First-principles data

compound; theory; effective mass of holes in the b direction [m₀]; hole effective mass along the c axis [m₀]; hole effective mass along the a axis [m₀]
olivine MnPO4; r2SCAN+U; 2.8; 2.9; 6.5